r2SCAN+rVV10//rev-vdW-DF2 predicts that Ni(CH3CH(CH3)NCHCHNC(CH3)CH3)(iPr-dad) adsorbed on Ni/Si-terminated NiSi(111) (iPr-dad: 1,4-diisopropyl-1,4-diazabutadiene) (remark: the same calculation in rev-vdW-DF2 missed its lab check) has an E_f (vs. Ni(s), CH4(g), NH3(g), H2(g)) of 13.71 eV.
HSE06 on r2SCAN geometries gives a Ga atom (neighbours O at 1.80, 1.81 and 1.82 Å; nearest metal Zn at 2.96 Å; 1.92 Å from the defect) at an O vacancy (charge +1; the missing O was bonded to 2 In, 1 Ga and 1 Zn; nearest metals Zn at 1.7 Å, Ga at 1.9 Å, In at 2.3 Å, In at 2.7 Å and Zn at 3.8 Å) in amorphous InGaZnO4 with a low mass density of 5.53 g cm⁻³ (remark: not checked against measurements; a learned potential made the glass; this method's Ga and In couplings were 30 to 70% too small in two measured radicals; the isotropic part lacks core polarization; this form is never the stable one in HSE06) a ⁶⁹Ga isotropic hyperfine coupling constant of 183 MHz, a smallest-magnitude ⁶⁹Ga A-tensor principal value of 154 MHz, a gallium-69 principal hyperfine parameter A of intermediate magnitude of 155 MHz and a ⁶⁹Ga hyperfine principal value (largest in magnitude) of 241 MHz.
r2SCAN+rVV10 predicts that atomic F adsorbed on fluorinated bixbyite In2O3(111), with 3.4 bridging F per nm² (0.56 adsorbates per nm²) (remark: a self-trapped state could be lower; the gap nearly closes, so it's sensitive to the cell and method) has a shortest F(adsorbate)-In(surface) bond length of 2.36 Å.
r²SCAN gives the Σ9 (111)/(-1-15)[1-10] asymmetric tilt grain boundary in diamond-cubic Si (remark: not checked against measurements) a work of separation (W_sep) of 2.58 J/m2.
r2SCAN+rVV10 predicts that a free-standing (011) film of 3 cation layers cut from polar orthorhombic (Pca21) HfO2 (polar axis c, bare, faces named by its polarization as cut) (remark: not checked against measurements; the film left that phase as it relaxed, and what it became depends on the search) has an excess stress per surface in the direction of the 5.22 Å cell edge (positive values tensile) of 0.52 N/m, a surface excess stress per side of the slab, at right angles to the 5.22 Å cell axis (negative if compressive) of 4.27 N/m and a magnitude of the excess shear stress per face along the 5.22 Å cell edge of 0.49 N/m.
RPBE//r2SCAN+rVV10 gives the reaction O-H* + O-AlMe(OiPr)* → (O)2Al(OiPr)* + CH4 (later ligand exchange; following O-H* + AlMe2(OiPr) → O-AlMe(OiPr)* + CH4; the grafted Al is bonded to one O and one OH of the surface) on α-Al2O3(0001), hydroxylated, 15.3 bridging OH groups/nm² (1.37 nm² slab cell) (remark: not checked against measurements) a ΔE_rxn (separated products) of -1.05 eV, a reaction energy to the adsorbed products, before desorption of -0.95 eV and an energy cost of desorbing the gaseous product from the surface of -0.10 eV.
r2SCAN+rVV10 gives the reaction N-AlEt2* + NH3 + NH3 → N-AlEt(NH2)* + C2H6 + NH3 (co-reactant's ligand exchange; following N-H* + AlEt3 → N-AlEt2* + C2H6; the grafted Al is bonded to one N and one NH2 of the surface) on AlN(10-10) fully covered by NH2 on the top Al sites and H on the top N sites, one per site (0.93 nm² slab cell) a zero-point energy correction to the activation energy from the adsorbed state of -0.06 eV, a ΔE_ZPE of the TS with respect to the separated reactants of 0.08 eV, a zero-point correction to the co-adsorption energy of both molecules before reaction of 0.14 eV and a difference in zero-point energy between the separated products and the separated reactants (products minus reactants) of 0.06 eV.
HSE06 gives antimony replacing beryllium in wurtzite BeO a Sb–O nearest-neighbour bond length for charge +3 of 1.86 Å, an off-center distance of the Sb dopant, charge state +3 of 0.22 Å, a Sb–O nearest-neighbour bond length for charge +2 of 1.94 Å, an off-center distance of the Sb dopant, charge state +2 of 0.04 Å, a Sb–O nearest-neighbour bond length for charge +1 of 2.03 Å and an off-center distance of the Sb dopant, charge state +1 of 0.04 Å.
optB88-vdW//rev-vdW-DF2 predicts that the reaction Ir(C2H4)(Cp)* → Ir(C2H4)* + (Cp)* on Ir(111) (remark: this method puts whole depositions too far uphill) has a reaction energy for separately adsorbed reactants and products of -0.38 eV.
rev-vdW-DF2 predicts that CHNH2* dissociation into CNH2* and H* on the Si-terminated C49-TiSi2(021) surface (a < c < b) (remark: not checked against measurements) has a reaction energy for separately adsorbed reactants and products of 0.16 eV.
PBEsol predicts that tetragonal-phase ZrO2 with space group P42/nmc (film constrained in plane to the (011) net of the polar phase, biaxially strained by +1%, in its own energetically favored orientation) (remark: not checked against measurements) has an orientationally averaged ε∞ of 5.52.
r²SCAN gives B at the coincidence interface of Ir(111) with Ta-terminated WC-type TaN(0001) (one solute atom per 1.02 nm², matched at 16:13 surface cells, rotated by 13.9°, TaN strained by 2.7% and 2.7%) (remark: not checked against measurements; an idealized interface, with no sites tried inside the TaN) an impurity segregation energy at the preferred site with respect to an interstitial position in bulk Ir (negative = exothermic) of -1.01 eV.
LAK on r2SCAN geometries predicts that InGaZnO4 (space group R3m) doped with 1.4×10²¹ cm⁻³ Zr on 11.1% of the Zn sites (gallium and zinc occupying different crystal layers, neutral dopant superlattice, r2SCAN cell parameters of the undoped host, SOC excluded) (remark: not checked against measurements) has a band velocity at the Fermi surface normalized to the undoped band's (corrected for the dopant array's band folding) of 0.99, a spectral weight of the unfolded band at the Fermi surface of 96 %, a relative Zr weight in the band's Fermi-surface states of 1.0 % and a pre-doping band weight on the replaced atom at EF of 1.2 %.
rev-vdW-DF2 predicts that CH2NH2* dissociation to CHNH2* + H* over the Ru/Si-terminated CsCl-type RuSi(110) slab (remark: this method missed its lab check) has a barrier height from the adsorbed reactant to the transition state of 0.74 eV.
HSE06 gives a pair made of nitrogen replacing oxygen and nitrogen replacing oxygen in beta-Ga2O3 [C2/m, monoclinic] (charge +1, spin 1/2, on the O site with 3 Ga at a mean 1.87 Å and the O site with 3 Ga at a mean 1.87 Å, about C2h symmetry, nucleus: Ga with 6 O at 1.91 to 2.12 Å, 4.35 Å from the atom with the most spin, mean of 4 alike) (remark: this charge is never the stable one; the isotropic part lacks core polarization) a principal value of A(⁶⁹Ga) closest to zero of -2.80 MHz, a gallium-69 hyperfine parameter along the principal axis of second-strongest coupling of -3.18 MHz and a largest-magnitude principal value of the ⁶⁹Ga hyperfine tensor of -3.42 MHz.
HSE06 ΔSCF on r2SCAN geometries predicts that an O atom (neighbours Ga at 1.97 Å (which has 6 O), In at 2.10 Å (6 O), In at 2.11 Å (6 O), In at 2.40 Å (5 O)) in a-In–Ga–Zn–O with cation ratio In:Ga:Zn = 5:1:3 (melt-quench model no. 4, without defects) (remark: not checked against measurements; a learned potential made the glass) has a ΔBE(O 1s) relative to the O mean in the defect-free film of -0.20 eV.
r2SCAN+rVV10 gives the reaction RuO4 → RuO3* + O* at a full inhibitor layer of 1,2,4-triazole (bound by triazole → C2H2N3* + ½ H2; 5.4 per nm²), less one molecule per cell, on bare Cu(111) slab (lateral cell area: 1.48 nm²) (remark: not checked against measurements; an unconfirmed saddle; the inhibitors move aside, over an unknown barrier) an energy of the transition state with respect to the separated reactants of -2.73 eV, an activation barrier from the adsorbed state of 0.72 eV and a transition-state destabilization by the inhibitor (positive if raised), inhibited minus uninhibited surface at their respective best sites of 0.08 eV.
r2SCAN on r2SCAN+rVV10 geometries gives the adsorbed product of the step O-H* + (O)2Hf(C5H5)(NMe2)* → (O)3Hf(C5H5)* + HNMe2 (earlier: HfCp(NMe2)3 binds at O-H and loses NMe2 as HNMe2, then the grafted group loses NMe2 as HNMe2 to another O-H) on amorphous SiO2 bearing 4.1 OH groups per square nanometer (adsorbate coverage of 0.69 per nm²) (remark: one small patch, and a learned potential made the glass; the surface is metastable, as it has a lower form; the product may have lower forms) a vacuum level with the adsorbate relative to that of the adsorbate-free surface of -0.42 eV.
r2SCAN+rVV10 gives (cyclopentadienyl)tris(dimethylamido)hafnium adsorbed on a full inhibitor layer of 1,3-dimethylimidazol-2-ylidene (bound by IMe → C5H7N2* + ½ H2; 3.4 per nm²) on bare W(110) slab (lateral cell area: 1.48 nm²) a shortest distance from the molecule's Hf to an inhibitor's H of 3.17 Å, a z(Hf, precursor) − z(top heavy atom, undisturbed layer) of 3.0 Å and a net charge of the adsorbed molecule by Bader charge analysis of 0.00 e.
LDA predicts that a 5-layer stack of BN in Ab Bc Cb Bc Cb stacking (sites lettered from the bottom, anions in capitals) (remark: not checked against measurements; the LDA lacks long-range dispersion) has a layer-layer binding energy per vdW interface of 10.10 meV Å⁻².
transition-state theory with Eckart tunneling on r2SCAN-D4//ωB97X-D3(BJ) gives the gas-phase addition MoO2I2 + Si2H6 → MoO(SiH3O)(SiH3)I2 (remark: not checked against measurements; may be far slower at low pressure) a log10(k∞/cm³ molecule⁻¹ s⁻¹) at 100 °C of -34.1, a log10(k∞/cm³ molecule⁻¹ s⁻¹) at 200 °C of -30.1, a log10(k∞/cm³ molecule⁻¹ s⁻¹) at 300 °C of -27.4 and a log10(k∞/cm³ molecule⁻¹ s⁻¹) at 400 °C of -25.5.
PBEsol on r2SCAN geometries predicts that Si_Al at the (110) APB in IrAl [Pm-3m, cubic] (R = 1/2[1-11], after in-plane sliding away from the ideal structure) (remark: not checked against measurements; the reference site may not be converged) has a segregation energy at the site closest to the fault plane (negative = bound) of -0.903 eV.
PBE0-D3(BJ) gives gaseous Rh(MeCp)(CO)2 a shortest Rh-C distance, centre to ligand of 1.846 Å, a longest Rh–C distance from central atom to ligand of 2.286 Å, a q(Rh) of the central atom, IAO of 0.54 e and a net atomic charge of the central rhodium atom by Bader partitioning of 0.47 e.
HSE06 gives a vacancy of O in HfZrO4 [Pc] (on the O site with 2 Hf + 2 Zr neighbours at a mean 2.19 Å, net spin 1 μB at charge +1 and 0 μB at charge 0, in a metastable form at charge +1) (remark: the host also self-traps holes; such energies were too low in their lab check) an Eem for hole capture at q = 0 (vertical, if radiative) of 2.85 eV and a vertical excitation energy from the VBM to the defect level, initial charge state +1 of 4.78 eV.
r²SCAN predicts that GaN (space group P6_3mc) doped with 6.1×10²⁰ cm⁻³ of Se replacing 1.39% of the N atoms (periodically doped with neutral impurities, r2SCAN cell parameters from before doping, excluding SOC) (remark: the same calculation in HSE06 missed its lab check) has a theoretical ΔEg on doping (host-like band edges) of -0.005 eV.
ωB97X-D3(BJ) gives oxygen atom transfer between Ni(CO)3 and N2O to give NiO(CO)3 and N2 in the gas phase (remark: a species has a lower, rearranged form) an entropy of reaction at 298 K and 1 bar of 26.5 J/(mol K) and a ZPE correction to ΔH_rxn of -11.9 kJ mol⁻¹.
HSE06 at r2SCAN's lattice gives interstitial Si in β-Si3N4 [P63/m] (charge -3, C3h symmetry, atom: the defect's Si, with 3 Si and 3 N as neighbours) a highest single-atom vibrational wavenumber with all other atoms frozen of 454 1/cm.
RPBE on r2SCAN+rVV10 geometries predicts that one Nb atom on suspended single-layer h-BN with a double vacancy (remark: not checked against measurements; leaving the opening costs more) has a permeation barrier across the sheet, referenced to the landing site of 1.10 eV.
HSE06 on r2SCAN geometries gives a Zn atom (bonded to 4 O; 3.93 Å from the defect) at an O vacancy (charge 0; the missing O was bonded to 2 In and 2 Zn; nearest metals Zn at 1.7 Å, In at 1.7 Å, In at 2.3 Å, Zn at 3.0 Å and Ga at 3.5 Å) in a-In–Ga–Zn–O with cation ratio In:Ga:Zn = 1:1:2 (remark: such values missed their lab check; a learned potential made the glass; the structure isn't a minimum in HSE06) a QCC C_Q for Zn-67 of -5.5 MHz.
PBEsol ΔSCF on HSE06 geometries predicts that a Si atom (bonded to 1 O at 1.67 Å and 3 Si at 2.33 to 2.42 Å; 1.0 Å into the Si from the interface) in a stack of SiO2 on (111)-oriented Si (remark: atoms' shifts narrowly missed their lab check; one small model of the interface; the frozen core made Si's shifts 12% too large in test molecules) has a Si 2p core-level shift with respect to the mean binding energy in the silicon interior of 0.83 eV, an initial-state Si 2p core-level shift with respect to the average line position in the Si interior of 0.54 eV and a Si 2p final-state shift vs. the mean BE inside the Si layer of 0.29 eV.
transition-state theory on optB88-vdW//r2SCAN+rVV10 predicts that the reaction [C2H5O]* + Mo(NtBu)2(NMe2)2 → NMe2* + [C2H5O]Mo(NtBu)2(NMe2) (Mo(NtBu)2(NMe2)2 = bis(tert-butylimido)bis(dimethylamido)molybdenum) at a full inhibitor layer of ethanol (bound by EtOH → C2H5O* + ½ H2; 5.9 per nm²) on bare Mo(110) slab (surface cell area 1.54 nm², p = 10 Pa) (remark: not checked against measurements; from a constrained structure, not a true saddle; the separated products may be too high; with estimated vibrations) has a log10 of the net rate per site in s⁻¹ at 150 °C, ignoring competing reactions of -16.8, a log10 of the net rate per site in s⁻¹ at 250 °C, ignoring competing reactions of -14.8 and a log10 of the net rate per site in s⁻¹ at 350 °C, ignoring competing reactions of -13.4.
PBE0-D3(BJ)/SMD//B3LYP-D4 with 12 explicit outer waters predicts that the loss of H⁺ from [WO2F3(H2O)]⁻ to give [WO2F3(OH)]²⁻ in aqueous solution (remark: the same calculation in ωB97M-V/SMD missed its lab check; the method's mean absolute error on like measurements is 2.2 log units) has an acid dissociation exponent at 25 °C of 4.0.